First-principles data

silver thiogallate (AgGaS2) (P3m1), +1.5% uniaxial strain along [11-20] by SCAN+rVV10 → E_strain 0.684 meV atom⁻¹, uniaxial stress σ (positive in tension) 1.063 GPa
Rb3NbO4 (I-42m), +3% biaxial strain in the (100) plane by SCAN (remark: doubtful) → orientationally averaged effective hole mass (harmonic average) 4.215 m_e
monoclinic Cu2GeS3 (Cc) by PBEsol → volume per atom 17.9 Å^3/atom
Ag10Au2In3Ga (Pmmm) by r2SCAN (remark: doubtful) → DOS within ~0.4 eV of E_F 0.343 states/eV per atom
W2GaC (R-3m) by MS2 → theoretical bandgap 0.00 eV
SrIn2S4 (I422) by RPA@r²SCAN → ΔH_f -1.30 eV per atom
Cu2HgGeSe3Te (Cm) by PBEsol → DOS within ~0.4 eV of E_F 0.152 states/eV per atom
La2Pd2Au3 (C2/m), +0.75% biaxial strain in the (010) plane by PBEsol → volume per atom 21.0 Å^3/atom